Computed values

Crystal	Case	Method	Remark	Harmonic wavenumber [cm-1]
α-cristobalite SiO₂(101) surface with 4.9 single silanol groups per nm²	gain peak (mostly the O-H stretch of OH bonded to Si) in the infrared difference spectrum (after less before, reacting groups only, field normal to the surface, 20 cm-1 line width) of the step O-HfBr3* + NH3 → O-HfBr2(NH2)* + HBr (earlier: HfBr4 binds at O-H and loses Br as HBr), A_cell = 1.6 nm²	r2SCAN+rVV10	such values missed their lab check in r2SCAN+rVV10; the product may have lower forms	3828